Within PBE, a free-standing 2D crystal of CuCa2O2Br2 (in-plane strain: +0.8%, biaxial) is found to have an electronic DOS in a window of about ±0.2 eV centered on the Fermi energy of 0.124 states/eV per atom.
Within PBE0, GaScN2 (P3m1) is found to have a calculated band gap of 3.87 eV.
Within PET-OMat-S (machine-learned potential), MoCrN2 (P3m1) is found to have an atomic volume of 9.2 Å^3/atom.
Al2ScYAs4 (R-3m) was studied in WC (remark: doubtful: it includes the strain energy of another functional's geometry), where its E_f equals -0.80 eV atom⁻¹.
ZnCdSiTe4 (Ama2) was studied in PBEsol, where its harmonic mean of the directional hole effective masses equals 0.271 mₑ and its configurational energy (I-4 ordering taken as zero) equals 8.051 meV per atom.
Within MACE-MPA-0 (machine-learned potential), Nb2HfC2Si (P3m1) is found to have a K0 of 196 GPa.
Within EAM (force field), Fe2Co3Ag3 (Pmmm) is found to have a K0 of 140 GPa.
Within PBEsol, SnMg2SiO6 (R3) (uniaxial strain ∥ [0001]: +1.5%) is found to have a calculated minimum direct band gap of 3.596 eV.
Within PBEsol, silver diphosphide (P21/c) (+1% equibiaxial strain in (001)) is found to have a largest Ag–ligand distance in the first coordination shell of 2.799 angstrom and a perpendicular strain ε⊥ along the (001) normal of -1.158 %.
ZrSF2 (P4/mmm) was studied in HSE06, where its calculated minimum direct band gap equals 2.138 eV.
PtTaSe4 (P2/m) was studied in rev-vdW-DF2, where its electronic DOS in a window of about ±0.2 eV centered on the Fermi energy equals 0.547 states/eV per atom.
Within PBEsol, hexagonal nickel monoselenide (remark: without LO-TO splitting) is found to have a maximum zone-center phonon frequency (no LO-TO splitting) of 233 cm-1.